| formula | space group | system | functional | remark | ²⁹Si Fermi contact term [MHz] | ²⁹Si anisotropic hyperfine parameter b (with A∥ = a + 2b) [MHz] |
|---|---|---|---|---|---|---|
| 4H-carborundum | - | Hg_{Si}, 4H polytype, charge +1, spin 3/2, on the hexagonal site of Si, about C3v symmetry, nucleus: Si with 4 C at 1.88 to 1.89 Å, 3.36 Å from the atom with the most spin, mean of 3 alike | r²SCAN on HSE06 geometries | the isotropic part lacks core polarization | 1.57 | -0.13 |
| diamond cubic Si | Fd-3m | S on Si's site next to Sn on Si's site, charge +1, spin 1/2, about C3v symmetry, nucleus: Si with 3 Si at 2.34 to 2.35 Å and 1 S at 2.41 Å, with the most spin, mean of 3 alike | DD-PBE0 on HSE06 geometries | probably depends on the cell's size; the isotropic part lacks core polarization | -24.4 | -12.2 |